We ran PBEsol on rescaled r2SCAN geometries on a free-standing (110) nanofilm (thickness 0.42 nm) of RuAl (Pm-3m) (2-atomic-layer film with current flowing along [1-10] at 300 K) (remark: not checked against measurements) and found that its conductance per unit width in the ballistic limit (Fermi energy shifted by -0.2 eV) is 5.96 G₀/nm, its conductance per unit width in the ballistic limit (Fermi energy shifted by -0.1 eV) is 6.49 G₀/nm, its conductance per unit width in the ballistic limit (Fermi energy shifted by +0.1 eV) is 4.98 G₀/nm and its conductance per unit width in the ballistic limit (Fermi energy shifted by +0.2 eV) is 4.54 G₀/nm.
When a stack of two identically oriented BN monolayers gliding from the Ab Bc to the Ab Ca arrangement (4 GPa pressure applied perpendicular to the layers, first letter is the lowest site, anion sites in capitals) is calculated with r2SCAN+rVV10 (remark: not checked against measurements), the FK-model line energy of a shear stacking boundary is 1.077 eV/nm, the tensile DW energy (FK model) is 1.716 eV/nm and the FK-model width of a tensile domain boundary is 7.59 nm.
When Al2La (Fd-3m) (no deviation from stoichiometry) is calculated with RPBE + transition-state theory with r2SCAN vibrations (remark: the same calculation in r2SCAN missed its lab check on diffusion in compounds; a lower path may exist), the activation energy for net-transport (not tracer) diffusion of Al at 300 °C is 2.09 eV, the log10 of the mass-transport (non-tracer) diffusion coefficient of Al in cm²/s at 100 °C is -30.0, the log10 of the mass-transport (non-tracer) diffusion coefficient of Al in cm²/s at 300 °C is -20.1 and the log10 of the mass-transport (non-tracer) diffusion coefficient of Al in cm²/s at 400 °C is -17.4.
We ran r2SCAN+rVV10 on anatase TiO2 with 1 Sn for Ti in 8 formula units (stress-free, space group P-42m) (remark: not checked against measurements) and found that its effective coordination number of Sn is 6, its largest deviation of Sn from its ideal lattice site is 0.00 Å and its largest deviation of O from its ideal lattice site is 0.10 Å.
We ran PBEsol ΔSCF on r2SCAN geometries on the (In_Zn + Sn_Zn) complex in ZnO (charge +1, atom: Sn with 4 O at 2.06 to 2.20 Å, part of the defect) (remark: such values missed their lab check, which had only other elements; less sure, as charge may have moved towards the hole) and found that its Sn 3d XPS chemical shift vs. Sn on the Zn site (q = +2) is -1.55 eV.
When the reaction Ge-H* + GeH4 → Ge-GeH3* + H2 on H-covered Si0.5Ge0.5(100)-(2×1) in which both atoms of every dimer carry one H each (slab cell with a surface area of 1.22 nm²) is calculated with rev-vdW-DF2//r2SCAN+rVV10 (remark: not checked against measurements; one random arrangement of the alloy), the adsorbed-product state energy with respect to the isolated reactants is -0.48 eV, the overall reaction energy, separated reactants to separated products is -0.46 eV and the by-product desorption energy is 0.02 eV.
We ran r2SCAN with HSE06 band edges + a hydrogenic model with r2SCAN's band mass on interstitial As in rutile GeO2 (P42/mnm) (remark: a lower state may be missing; the host's gap may be too narrow) and found that its (0/+) charge transition level above the VBM is 3.73 eV and its (0/+) charge transition level below the CBM is 0.02 eV.
We ran r2SCAN+rVV10 on the reaction Hf-O + H2 → Hf-H + H-O of one molecule with one Hf-O bond in HfO2 glass (one bond selected for low E_TS, r = 2.35 Å, CN(attacked Hf) = 6 O, CN(leaving O) = 3 Hf, θ(Hf–O–Hf) = 101° and 139° relative to the bond) (remark: not checked against measurements; a learned potential made the glass; the search is unsure in glasses with a metal) and found that its energy of the unreacted molecule adjacent to the bond vs. the isolated molecule and guest-free glass is 0.45 eV.
We ran LDA on TiO2 in its rutile form ((100) film clamped to the lattice of RuO2, space group Pnn2, the ideal rutile cell's axes, single domain at 0 K and fixed strain) (remark: the same calculation in r2SCAN+rVV10 missed its lab check; the cell is polar, so this may be a frozen ferroelectric's response; undoped rutile TiO2 comes out much too soft) and found that its effective out-of-plane k value over ±1 MV/cm is 121, its induced polarization along the film normal at E = 1 MV/cm is 10.67 μC/cm² and its electrostatic energy density stored at 1 MV/cm along the film normal is 5.38 J/cm³.
When the (Al_Si + H_i) complex in sinoite (Si2N2O) (charge -1, spin 1/2, about C1 symmetry, nucleus: O with 2 Si at 1.61 to 1.63 Å, 2.46 Å from the atom with the most spin) is calculated with PBEsol on HSE06 geometries (remark: this charge is never the stable one), the ¹⁷O isotropic hyperfine coupling constant is -15.3 MHz, the A_dip(¹⁷O) (A∥ = A_iso + 2A_dip) is -3.68 MHz, the oxygen-17 quadrupole coupling constant (QCC) is -5.05 MHz and the atomic spin population (Voronoi partitioning) is 0.023 electrons.
When the reaction Hf(NMe2)4 → C8H23HfN4* + H* (by C-H scission; Hf(NMe2)4 = tetrakis(dimethylamido)hafnium) at a full inhibitor layer of isopropanol (bound by iPrOH → C3H7O* + ½ H2; 4.0 per nm²) on bare W(110) slab (A = 1.48 nm², P = 10 Pa) is calculated with transition-state theory on optB88-vdW//r2SCAN+rVV10 (remark: not checked against measurements; other bonds change too; with estimated vibrations), the log10(k_−1/s⁻¹) for the reverse step at 250 °C is 0.8.
When V_In in CuAu-I ordered InGaAs2 (overall spin moment 2 μB when the defect charge is -1, 1 μB when it is -2) is calculated with HISS (remark: such barriers missed their lab check, and real ones can be far lower), the E_b,n (classical, CC diagram, q = -1 before capture) is 0.00 eV, the activation barrier for capture of an electron at charge -1, Marcus model is 0.00 eV and the Marcus hole-capture barrier, q = -2 is 0.14 eV.
We ran optB86b-vdW on r2SCAN geometries on Al_Si in Ti5Si3 (P6_3/mcm) (remark: not checked against measurements) and found that its E_sol(Al), μ_Al = E_bulk(Al), μ_Si = E_bulk(Si) is 1.38 eV.
We ran r2SCAN+rVV10//rev-vdW-DF2 on atomic hydrogen adsorbed on iridium (111) with fluorine preadsorbed at 3.9 atoms/nm² (lateral cell area: 1.03 nm²) (remark: the same calculation in rev-vdW-DF2 missed its lab check on clean surfaces) and found that its H2(g)-referenced formation energy is -0.60 eV and its adsorption energy relative to that on the clean surface (positive = destabilized) is 0.02 eV.
We ran r2SCAN on N at the coincidence interface of Ru(0001) with N-terminated wurtzite AlN(000-1) (one solute per 0.76 nm² of interface, lattice-matched at 4:3 surface cells with a 30° twist, mismatch strain of 0.5% and 0.5% taken up by AlN) (remark: not checked against measurements; an idealized interface, with no sites tried inside the AlN; includes a transfer of charge that parted faces wouldn't have) and found that its E_seg,FS (interstitial site in bulk Ru, solute on the AlN fracture surface, negative if favourable) is -1.84 eV.
We ran PBE0-D3(BJ)//ωB97X-D3(BJ) on the gas-phase protolysis Si(CH3)3(N(CH3)2) + HCl → SiCl(CH3)3 + HN(CH3)2 and found that its ΔH of reaction at 298 K is -59.0 kJ/mol.
We ran B2GP-PLYP-D3(BJ)//ωB97X-D3(BJ) on the gas-phase dissociative electron attachment e⁻ + MoO2H2 → MoO2H⁻ + H (remark: not checked against measurements) and found that its E_th (thermochemical, 0 K) is 0.97 eV.
When antipolar orthorhombic (Pbca) ZrO2 with Sr on 3.12% of the cation sites and compensating vacancies on 1.56% of the O sites (clamped to the polar phase's (001) plane at +1% biaxial strain, in its own lowest orientation, one quasi-random Zr31SrO63 cell) is calculated with HSE06 on r2SCAN+rVV10 geometries (remark: not checked against measurements), the energy relative to the polar orthorhombic Pca2_1 film is -10.9 meV per formula unit.
When the 14 O atoms (those within 4 Å of the defect) at an O vacancy (charge 0; the missing O was bonded to 1 In and 3 Zn; nearest metals In at 1.7 Å, Zn at 2.0 Å, Zn at 2.3 Å, Zn at 2.5 Å and Zn at 3.4 Å) in amorphous phase of In-Ga-Zn-O with 3:1:2 cation stoichiometry is calculated with r2SCAN (remark: not checked against measurements; a learned potential made the glass; it may ionize in a larger cell), the mean O 1s ΔBE (initial state, same atoms, defective minus defect-free) is 0.11 eV.
We ran HSE06 on Re_C in cubic diamond (C) (minimum-energy configuration at every charge state) and found that its change in charged-state formation energy at E_F = VBM, q = -1, hydrostatic ΔV/V = -1.5% is 649 meV, its change in charged-state formation energy at E_F = VBM, q = -1, hydrostatic ΔV/V = +1.5% is -633 meV, its E_f(ε) − E_f(0) for charge state q = -1 with E_F at the VBM, biaxial strain ε = -2% in the (001) plane, most favorable orientation is 1395 meV, its E_f(ε) − E_f(0) for charge state q = -1 with E_F at the VBM, biaxial strain ε = +2% in the (001) plane, most favorable orientation is -1721 meV, its ΔE_form (-1% strain, uniaxial stress ∥ [110], q = -1, E_F at VBM, most stable orientation) is 322 meV and its ΔE_form (+1% strain, uniaxial stress ∥ [110], q = -1, E_F at VBM, most stable orientation) is -432 meV.
We ran LAK on r2SCAN geometries on a Ga atom (bonded to 4 O at 1.82 to 1.88 Å) (the 3rd highest in coupling of 3 such) in reduced-density amorphous InGaZnO4 (ρ = 4.75 g cm⁻³) (pristine, quenched model 2) (remark: such values missed their lab check; a learned potential made the glass) and found that its NQCC C_Q for Ga-71 is -9.0 MHz.
We ran ωB97M-V//ωB97X-D3(BJ) on the gas-phase ion-pair formation e⁻ + CClI3 → CClI2⁺ + I⁻ + e⁻ (remark: not checked against measurements) and found that its E_th (thermochemical, 0 K) is 6.26 eV.
We ran PBEsol (partly with r2SCAN force constants) + T-matrix and Boltzmann transport on Si_i in InAs (q = +2, n_def = 1 × 10²⁰ cm⁻³, no scattering by free carriers) (remark: the same calculation in r2SCAN missed its lab check on dopants that give free carriers; the defect's scattering is probably a little low; the host's gap nearly or wholly closes in this functional) and found that its ⟨τ_ph-def⁻¹⟩ at 0.5 THz (IFC perturbation only) is 0.028 ns⁻¹, its ⟨τ_ph-def⁻¹⟩ at 1 THz (IFC perturbation only) is 3.6 ns⁻¹, its ⟨τ_ph-def⁻¹⟩ at 1.5 THz (IFC perturbation only) is 65 ns⁻¹ and its ⟨τ_ph-def⁻¹⟩ at 2 THz (IFC perturbation only) is 77 ns⁻¹.
We ran PBE0-D3(BJ)/SMD//B3LYP-D4 with 12 explicit outer waters on the aqueous half-reaction [CrCl(H2O)5]²⁺ + e⁻ ⇌ [CrCl(H2O)4]⁺ + H2O (remark: the method's mean absolute error on like measurements is 0.19 V) and found that its E°_red (vs. SHE) is -0.16 V.